compound	theory	remark	W–V pair migration energy along [310] (Mo sites) [eV]	W–V pair migration energy along [-130] (Mo sites) [eV]	E_m(W_i) along [310], interstitial or interstitialcy [eV]	E_m(W_i) along [-130], interstitial or interstitialcy [eV]
W diffusion along the Σ5 (001) twist grain boundary in bcc Mo	RPBE	the same calculation in r2SCAN missed its lab check	0.99	0.99	1.35	1.35